Calculated properties

Compound & Symmetry & Functional & Remark & E$_{form}$ [eV/atom] \\
\hline
Ag4WO4 & I4/mmm & r²SCAN & - & -0.80 \\
RuWO5 & Amm2 & LDA & doubtful: it includes the strain energy of another functional's geometry & -1.93 \\
ZrGe$_{2}$Si$_{3}$O$_{12}$ & P1 & r2SCAN+D3(BJ)-ATM & doubtful: it includes the strain energy of another functional's geometry & -2.67 \\
WTeMo$_{2}$O$_{12}$ & Imm2 & r²SCAN & doubtful: it includes the strain energy of another functional's geometry & -1.81 \\